First-principles data

crystal & space group & case & functional & remark & theoretical band gap [eV] & measured \\
\hline
TiCu$_{2}$BaS$_{4}$ & I222, No. 23 & at 3 GPa & GW (G0W0 from HSE06) & - & 1.63 & - \\
B2 PdTi & - & at 5 GPa & r²SCAN & - & 0.00 & - \\
InHfSc & P4/nmm, No. 129 & - & v2-sregTM & - & 0.00 & - \\
GaIn$_{5}$P$_{3}$Sb$_{3}$ & P3m1, No. 156 & - & HSE12s & - & 0.00 & - \\
Al$_{3}$NP$_{2}$ & P3m1, No. 156 & - & rSCAN & - & 0.58 & - \\
Au$_{2}$Si & Fm$\bar{3}$m, No. 225 & - & BLYP & - & 0.00 & - \\
Al$_{2}$Cu$_{3}$FeHf$_{2}$ & P3m1, No. 156 & - & HSE & - & 0.00 & - \\
MgMn3SeTe3 & Amm2 & - & r²SCAN & not the ground state & 1.10 & - \\
PrMnTiSn2 & I-4m2 & - & PBEsol+DMFT & 4f levels left out & 0.00 & - \\
LaZnAl2Sn & I4mm & - & HSE & - & 0.00 & - \\
Mg$_{8}$SSe$_{7}$ & P3m1, No. 156 & -4.5% biaxial strain in the (0001) plane & evGW0@r2SCAN & - & 4.34 & - \\
Zr$_{2}$LaNaO$_{6}$ & P4/mmm, No. 123 & - & r²SCAN & - & 3.70 & - \\
SiGeS$_{4}$ & I$\bar{4}$, No. 82 & - & HSE12s & - & 3.78 & - \\
COTe & R3m, No. 160 & - & rMGGAC & - & 3.60 & - \\
CdPb$_{4}$S$_{4}$Se & R3m, No. 160 & on the lattice of Pb4GeS4Se & LDA & - & 0.50 & - \\
NaSrRhF6 & P312 & +1.6% biaxial strain in the (0001) plane & DD-RSH-CAM & doubtful: the step to a band edge, which was taken from another method's bands, may not hold here & 9.36 & - \\
MnKF$_{2}$Cl$_{2}$ & P4/mmm, No. 123 & - & r²SCAN & - & 0.00 & - \\
rhombohedral La1 P2 Ti1 & R$\bar{3}$m & - & HSE & - & 0.00 & - \\
AlB2-type zirconium boride & P6/mmm, No. 191 & +2% uniaxial strain along [0001], other dimensions held & HSE & - & 0.00 & - \\
Ga4NPAs2 & P3m1 & - & r²SCAN & - & 0.00 & - \\
Ti2NbCo6Ni3 & R3m & - & GGA-PBEsol & - & 0.00 & - \\
V$_{2}$CrCN$_{2}$ & Fmmm, No. 69 & - & GGA-PBEsol & - & 0.00 & - \\
PdPtHf$_{4}$ & P4/mmm, No. 123 & +1.5% biaxial strain in the (001) plane & HSE & - & 0.00 & - \\
CsRbCu2F6 & I422 & at 6 GPa & r2SCAN+SOC & - & 0.00 & - \\
rhombohedral S4 V1 W1 & R3m & - & TASK & - & 0.00 & - \\
MnGeTe4 & C2/m & - & HSE & - & 0.00 & - \\
B$_{4}$PAsBiSb & Pm, No. 6 & - & HSE & - & 0.88 & - \\
Sn$_{4}$SO$_{7}$ & R3, No. 146 & - & SG4 & - & 0.19 & - \\
Ti3Al & Pm-3n & on the lattice of V3Al & r²SCAN & - & 0.00 & unstrained Ti3Al (P63/mmc): band gap = 0 eV (metallic, no gap) \\
MoCoNiSi6 & Imm2 & - & GGA-PBEsol & - & 0.00 & - \\
Hg$_{4}$Pd$_{4}$La$_{3}$ & Immm, No. 71 & - & GGA-PBEsol & - & 0.00 & - \\
HgCu$_{2}$SiSe$_{4}$ & I$\bar{4}$2m, No. 121 & - & r2SCAN0 & - & 1.90 & - \\